Calculated properties

Task: estimate the DFT (r2SCAN) result for Zr6N5 (space group C2/m).
Answer: lattice constant a 5.638 angstrom, b lattice parameter 9.730 angstrom, lattice parameter c 5.624 angstrom, D_calc 7.056 g/cm³, average nearest-neighbor distance 2.240 angstrom and β (conventional cell) 109.6 degrees

Task: estimate the DFT (LDA) result for the (1 0 0) surface plane of Ag2AlBO4 (space group I-4) (4.8 Å film).
Answer: ionization potential (IP) 5.6 eV

Task: estimate the DFT (r2SCAN) result for As substituting for P in RbPS3 (space group Immm) (1 in 8).
Answer: substitutional energy 1.2 eV

Q: What does r²SCAN+SOC give for the (0 1 0) surface plane of Y6AsSe5 (space group C2/m) (18.1 Å film)?
A: The work function Φ is 2.6 eV.

Task: estimate the PBEsol+DMFT result for RhCo6Pt (space group P4/mmm).
Answer: largest lasting magnetic moment of any d shell in the paramagnetic regime 0.815 Bohr magnetons and maximum short-time (τ = 0) d-shell moment 1.655 Bohr magnetons

Task: estimate the DFT (r2SCAN) result for Be substituting for Ge in Ag2CdGeS4 (space group Pmn21) (1 in 4) (remark: doubtful: the moment doesn't fit the electron count, so bands are partly filled on this k-mesh).
Answer: total spin magnetic moment of the cell 0.869 Bohr magnetons and highest spin moment of any atom 0.157 Bohr magnetons

Q: What does DFT (r2SCAN) give for a neutral Ga vacancy (VGa) in Y2GaSi2 (space group P4/mbm) (30-atom cell, from the pure elements)?
A: The formation enthalpy is 1.0 eV.

Task: estimate the BEEF-vdW result for Co substituting for V in AlB2-type VB2 (space group P6/mmm) (1 in 8) (remark: doubtful: it includes the strain energy of another functional's geometry).
Answer: substitutional energy 2.7 eV

Task: estimate the PET-MAD-S 1.6 (machine-learned potential) result for a neutral Ir vacancy (site 1 of 2) in VMoIr6 (space group P-6m2) (24-atom cell, from the pure elements).
Answer: formation enthalpy 2.9 eV

Q: What does vdW-DF3-opt1 give for As substituting for Te (site 2 of 7) in Cd2Hg2Zn3Te7 (space group Cm) (1 in 21) (remark: doubtful: it includes the strain energy of another functional's geometry)?
A: The substitutional energy is 1.0 eV.

Q: What does PBEsol+D3(BJ) give for a neutral Na antisite on the Ca site (NaCa) in NaCaClBr2 (space group Cmcm) (30-atom cell)?
A: The total spin magnetic moment of the cell is 0.986 Bohr magnetons and the highest spin moment of any atom is 0.104 Bohr magnetons.

Task: estimate the DFT (r2SCAN) result for YHfNi2Al4 (space group Amm2).
Answer: lattice constant a 6.632 angstrom, b lattice parameter 4.060 angstrom, lattice parameter c 9.712 angstrom, D_calc 6.257 g/cm³, average nearest-neighbor distance 2.491 angstrom and smallest interatomic separation 2.419 angstrom